DFT results

We ran SevenNet-l3i5+D3(BJ) (machine-learned potential) on KRbIn2As2O [Cm] and found that its transverse speed of sound in a polycrystal is 1.602 km/s and its elastic Debye temperature is 178.5 K.

We ran DFT (LDA) on Al2BP2As [P3m1] and found that its transverse speed of sound in a polycrystal is 4.256 km/s and its elastic Debye temperature is 538.0 K.

When Zr4Ta4AgAu3 [I4mm] is calculated with EAM (force field) (remark: doubtful: it relaxed to a cell whose proportions differ from the given one's by over 8%), the transverse speed of sound in a polycrystal is 1.771 km/s and the elastic Debye temperature is 219.9 K.

When Hf2Zr8CuAu [I4/mmm] is calculated with SevenNet-0 (machine-learned potential), the transverse speed of sound in a polycrystal is 1.196 km/s and the elastic Debye temperature is 145.3 K.

When ZnTa2O6 [Imm2] is calculated with DFT (PBEsol), the transverse speed of sound in a polycrystal is 3.163 km/s and the elastic Debye temperature is 459.8 K.

We ran SevenNet-0 (machine-learned potential) on HfTi5Mo2Ga4 [C2/m] and found that its transverse speed of sound in a polycrystal is 1.436 km/s and its elastic Debye temperature is 191.6 K.

We ran PET-OMat-S (machine-learned potential) on W2CrMo3 [Amm2] and found that its transverse speed of sound in a polycrystal is 3.037 km/s and its elastic Debye temperature is 407.2 K.

When VMo5Ni2 [P-4m2] is calculated with PET-OMat-S (machine-learned potential), the transverse speed of sound in a polycrystal is 3.006 km/s and the elastic Debye temperature is 414.2 K.

When Sc2OS2 [Cmc21] is calculated with rVV10, the transverse speed of sound in a polycrystal is 3.595 km/s and the elastic Debye temperature is 468.4 K.

We ran EAM (force field) on Pt4Pd3Au5 [Cm] and found that its transverse speed of sound in a polycrystal is 1.466 km/s and its elastic Debye temperature is 197.4 K.

We ran PET-OMAD-S (machine-learned potential) on Ge2PN3 [P21] (remark: doubtful: it relaxed to a cell whose proportions differ from the given one's by over 8%) and found that its transverse speed of sound in a polycrystal is 3.553 km/s and its elastic Debye temperature is 509.1 K.

We ran DFT (r2SCAN) on Ag2PbBr4 [C2/m] (remark: doubtful: it relaxed to a cell whose proportions differ from the given one's by over 8%) and found that its transverse speed of sound in a polycrystal is 1.006 km/s and its elastic Debye temperature is 107.0 K.

When Tl3In2P3S3 [Pmm2] is calculated with PET-OMat-S (machine-learned potential), the transverse speed of sound in a polycrystal is 1.597 km/s and the elastic Debye temperature is 172.6 K.

We ran DFT (PBEsol) on SnGeSi2O8 [Cmmm] and found that its transverse speed of sound in a polycrystal is 5.077 km/s and its elastic Debye temperature is 799.5 K.

When HgP2 [Pna21] is calculated with DFT (PBEsol), the transverse speed of sound in a polycrystal is 2.246 km/s and the elastic Debye temperature is 263.9 K.

We ran DFT (PBEsol) on Na2LaBiTe3S [Pm] and found that its transverse speed of sound in a polycrystal is 1.696 km/s and its elastic Debye temperature is 179.6 K.

When Mg3GeC2N6 [C2/m] is calculated with DFT (LDA), the transverse speed of sound in a polycrystal is 3.077 km/s and the elastic Debye temperature is 460.1 K.

We ran DFT (PBEsol) on BaSrAl3GaO8 [P3] and found that its transverse speed of sound in a polycrystal is 3.282 km/s and its elastic Debye temperature is 455.8 K.

When Cs4Au2BiSb [Amm2] is calculated with DFT (PBEsol), the transverse speed of sound in a polycrystal is 0.857 km/s and the elastic Debye temperature is 82.96 K.

We ran DFT (PBEsol) on AuBS2 [P21] and found that its transverse speed of sound in a polycrystal is 2.365 km/s and its elastic Debye temperature is 302.2 K.

We ran PET-OMAD-S (machine-learned potential) on MgZnCdSe2Te [P1] and found that its transverse speed of sound in a polycrystal is 1.825 km/s and its elastic Debye temperature is 202.5 K.

When GaSc2AlN4 [Pmmm] is calculated with hybrid DFT (HSE06), the transverse speed of sound in a polycrystal is 5.823 km/s and the elastic Debye temperature is 883.3 K.

When Cu4AlGaS6 [Cm] is calculated with MACE-MPA-0 (machine-learned potential), the transverse speed of sound in a polycrystal is 2.525 km/s and the elastic Debye temperature is 318.5 K.

We ran DFT (r2SCAN) on Rh2InSn3 [Fmm2] and found that its transverse speed of sound in a polycrystal is 2.371 km/s and its elastic Debye temperature is 292.3 K.